First-principles data

When substitutional silicon on the aluminum site in ScAl7N8 (Cm) (ordered compound, not a random alloy, Wyckoff site 4b, 4 × N at d_avg = 1.89 Å) is calculated with r²SCAN with HSE06 band edges (remark: a further charge may be stable; this method missed its lab check), the highest thermodynamically stable charge state is 1 e and the lower end of the stable charge-state range is 0.00 e.
When an interstitial zinc atom in rhombohedral MoS2 is calculated with DD-RSH-CAM (remark: a further charge may be stable; a lower state may be missing; this method missed its lab check), the highest thermodynamically stable charge state is 2 e and the lower end of the stable charge-state range is 0.00 e.
We ran HSE06 on Ge on La's site in hexagonal La2O3 (P-3m1) (remark: this method missed its lab check) and found that its highest thermodynamically stable charge state is 1 e and its lower end of the stable charge-state range is -1 e.
We ran HSE06 on substitutional nitrogen on the carbon site in 4H-SiC (P63mc) (lattice site of multiplicity 2 and Wyckoff letter b, bonded to 4 Si, bond lengths averaging 1.88 Å) (remark: this method missed its lab check) and found that its highest thermodynamically stable charge state is 1 e and its lower end of the stable charge-state range is 0.00 e.
We ran r²SCAN+rVV10 with HSE06 band edges on substitutional hafnium on the indium site in zinc-blende InP (F-43m) (remark: this method missed its lab check) and found that its highest thermodynamically stable charge state is 1 e and its lower end of the stable charge-state range is 0.00 e.
When an interstitial copper atom in As2Se3 (C2/m) is calculated with HSE06 (remark: a lower state may be missing; this method missed its lab check), the highest thermodynamically stable charge state is 1 e and the lower end of the stable charge-state range is -1 e.
When substitutional bromine on the oxygen site in B-Ta2O5 (4e Wyckoff site, 2 Ta neighbours, mean distance 1.91 Å) is calculated with HSE06 (remark: a further charge may be stable; this method missed its lab check), the highest thermodynamically stable charge state is 3 e and the lower end of the stable charge-state range is 0.00 e.
When substitutional magnesium on the yttrium site in yttrium aluminum garnet (Y3Al5O12) is calculated with DD-RSH-CAM (remark: this method missed its lab check), the highest thermodynamically stable charge state is 3 e and the lower end of the stable charge-state range is -1 e.
We ran DD-RSH-CAM on substitutional vanadium on the magnesium site in rock-salt MgO (remark: this method missed its lab check) and found that its highest thermodynamically stable charge state is 3 e and its lower end of the stable charge-state range is 0.00 e.
When an interstitial aluminum atom in ceria (CeO2) is calculated with r²SCAN with HSE06 band edges (remark: a lower state may be missing; a further charge may be stable), the highest thermodynamically stable charge state is 3 e and the lower end of the stable charge-state range is 1 e.
We ran DD-RSH-CAM on Ti on Al's site in GaAl7N8 (Cm) (an ordered alloy, on the 4b site with 4 N neighbours at a mean 1.89 Å) (remark: this method missed its lab check) and found that its highest thermodynamically stable charge state is 1 e and its lower end of the stable charge-state range is -1 e.
We ran HSE06 on Zn on Ga's site in wurtzite GaN (P63mc) (remark: a further charge may be stable; not checked against measurements) and found that its highest thermodynamically stable charge state is 0.00 e and its lower end of the stable charge-state range is -1 e.
We ran DD-RSH-CAM on substitutional silicon on the cadmium site in wurtzite CdS (P63mc) (remark: a further charge may be stable) and found that its highest thermodynamically stable charge state is 2 e and its lower end of the stable charge-state range is 0.00 e.
When an interstitial arsenic atom in wurtzite InN (P63mc) is calculated with r²SCAN with HSE06 band edges (remark: a lower state may be missing; a further charge may be stable; this method missed its lab check), the highest thermodynamically stable charge state is 3 e and the lower end of the stable charge-state range is 0.00 e.
We ran HSE06 on substitutional hydrogen on the tellurium site in alpha-As2Te3 (C2/m) (4i Wyckoff site, 3 As neighbours, mean distance 2.80 Å) (remark: a lower state may be missing; a charge may not be stable; a further charge may be stable; this method missed its lab check) and found that its highest thermodynamically stable charge state is 1 e and its lower end of the stable charge-state range is -1 e.
We ran DD-RSH-CAM on an interstitial chromium atom in zinc-blende GaP (remark: a lower state may be missing; a charge may not be stable; this method missed its lab check) and found that its highest thermodynamically stable charge state is 2 e.